Simulation summary

[PBEsol] Ge2BiSbTe4Se in #8 (remark: doubtful: the cell and its end members may not have kept one structure): energy of mixing ΔE_mix (reference states: Ge2BiSbTe5 and Ge2BiSbSe5, both in space group Cm) = 0.851 meV atom⁻¹
[HSEsol] Ge2BiSbTe2Se3 in #8 (remark: doubtful: it includes the strain energy of another functional's geometry): energy of mixing ΔE_mix (reference states: Ge2BiSbTe5 and Ge2BiSbSe5, both in space group Cm) = 10.16 meV atom⁻¹
[PET-MAD-S 1.6 (machine-learned potential)] Ge2BiSbTeSe4 in Cm (remark: doubtful: the cell and its end members may not have kept one structure): energy of mixing ΔE_mix (reference states: Ge2BiSbTe5 and Ge2BiSbSe5, both in space group Cm) = 7.307 meV atom⁻¹